Simulation summary

Within r2SCAN, PbBiOF3 (P4/nmm) is found to have a bulk modulus of 95 GPa.

Within r2SCAN, CuTcN2 (P-6m2) is found to have a bulk modulus of 256 GPa.

Within r2SCAN, Ti5VCrBi (Pmm2) is found to have a bulk modulus of 105 GPa.

Within r2SCAN, BaHf15O31 (P1) is found to have a bulk modulus of 184 GPa.

Within r2SCAN, ordered Ba1.5Sr0.5TiReO6 (Pn-3m) is found to have a bulk modulus of 188 GPa.

Within r2SCAN, Ti3W2B4C3 (P-6m2) is found to have a bulk modulus of 299 GPa.

Within PBEsol, La9Co2Bi9 (I4/mmm) is found to have a bulk modulus of 56 GPa.

Ba3Sr4La3Gd3NiTe12 (P1) was studied in r2SCAN, where its bulk modulus equals 34 GPa.

Within r2SCAN, KGd2Cl4 (C2/m) is found to have a bulk modulus of 31 GPa.

Within r²SCAN+rVV10, Ge2Te (Cmcm) is found to have a bulk modulus of 36 GPa.

Within r²SCAN+U+rVV10, cubic perovskite TlMnCl3 is found to have a bulk modulus of 41 GPa.

Within r2SCAN, RbFeMoO5 (P2_1) is found to have a bulk modulus of 14 GPa.

Within r²SCAN+U, Li2Ni5MnO8 (P4_2/mmc) is found to have a bulk modulus of 178 GPa.

Fe6Al2C (Fm-3m) was studied in r2SCAN, where its bulk modulus equals 159 GPa.

Within r2SCAN, PtZnSi (F-43m) is found to have a bulk modulus of 153 GPa.

Mn2TaGa (P4/mmm) was studied in r2SCAN, where its bulk modulus equals 137 GPa.